[r2SCAN] Mn3Al3SiGe2 (space group Aem2) (remark: doubtful): harmonic average of the effective mass of holes over crystal directions = 1.032 mₑ
[rev-vdW-DF2] α-N (space group Pa-3), [110] axis strained uniaxially by -2.4% (remark: doubtful): harmonic average of the effective mass of holes over crystal directions = 6.702 mₑ